Simulation summary

Q: What does r²SCAN+U give for rhombohedral cobalt tin oxide CoSnO$_3$ (R3c, No. 161) (remark: without LO-TO splitting)?
A: The highest Γ-point phonon frequency is 695 cm^-1.

Q: What does r²SCAN with spin–orbit coupling give for n-type conduction in monoclinic ZrMo$_2$O$_8$ (C2/c, No. 15)?
A: The Seebeck coefficient α for a doping density of 1e+18/cm³ at 900 K is -764 μV/K, the Seebeck coefficient α for a doping density of 1e+19/cm³ at 900 K is -565 μV/K, the Seebeck coefficient α for a doping density of 1e+20/cm³ at 900 K is -369 μV/K and the Seebeck coefficient α for a doping density of 1e+21/cm³ at 900 K is -184 μV/K.